Simulation summary

| crystal | space group | case | theory | remark | result | experiment |
|---|---|---|---|---|---|---|
| Sn1 Te4 Ti1 | P2/m | uniaxial [010] strain of +1% | r2SCAN+D3(BJ)-ATM | - | calculated band gap Eg 0.0 eV | - |
| Co1 Ge2 Ni1 | Pmc2₁ | - | LDA | - | largest Co–ligand distance in the first coordination shell 2.812 Å | - |
| BaSrTi2O6 | Fm-3m | -1.2% biaxial strain in the (110) plane | LDA | - | energy difference ΔE with respect to the unstrained lattice 4.825 meV/atom; direction-averaged in-plane stress σip (positive for tension) -5.152 GPa | - |
| Cu1 In2 Sn2 | C2/c | uniaxial [010] strain of -1.5% | PBEsol | - | energy difference ΔE with respect to the unstrained lattice 2.257 meV/atom | - |
| WSSe | - | sheet | PBE0@PBE | doubtful | electron affinity (EA) 2.6 eV | - |
| TiVSi2 | Pmm2 | - | r²SCAN | - | V/N 14 A^3/atom | - |
| WGeSi2O8 | Pmmm | - | r²SCAN | - | calculated band gap Eg 0.0 eV | - |
| Ag1 Rb5 Te3 | P6̄2m | under 1 GPa pressure | LDA | - | electron band mass 0.20 mₑ | - |
| 2H-NbSe₂ | - | biaxially strained by -1% in the (0001) plane | GFN1-xTB (tight binding) | doubtful: it relaxed to a cell whose proportions differ from the given one's by over 8% | calculated band gap Eg 0.0 eV | unstrained NbSe2 (2H, P63/mmc): band gap = 0 eV (a metal, no gap) |
| Ba1 O9 Sr2 Zr3 | Cmmm | - | PBE | - | calculated lowest direct band-gap energy E_dir 3.513 eV | - |
| YAlO3 | R32 | -1% uniaxial strain along [0001] | SCAN | doubtful | direction-averaged hole mass mh (harmonic mean) 1.713 mₑ | - |
| Mg2 S1 Se2 Zn1 | Cmc2₁ | constrained to the Mg₂CdSe₂S lattice | HSE06@PBE | - | calculated lowest direct band-gap energy E_dir 3.099 eV | - |